Simulation summary

Crystal; Symmetry; System; Theory; Remark; Magnetic moment [μB per atom]; lab value
CrSbS3; -; nanosheet, biaxial strain ε_∥ = -2.4%; PBEsol; -; 0.60; -
HfV3O8; C222; -; r2SCAN; -; 0.25; -
SnMn2Cr; Fm-3m; -; LDA; doubtful; 0.00; -
CuRuLa2Sb4; P-4m2; (100) in-plane biaxial strain of +0.5%; PBE; -; 0.04; -
NiPtFe2; Pmm2; -; LDA; -; 1.49; -
PdCoFe2; Cmmm; -; PBEsol; -; 1.85; -
face-centered cubic Co; -; -; r2SCAN; -; 1.85; saturation moment per atom 1.7 μB (close-packed cubic)
Bi3CuGd5; P-62m; -; PBE+U; -; 4.36; -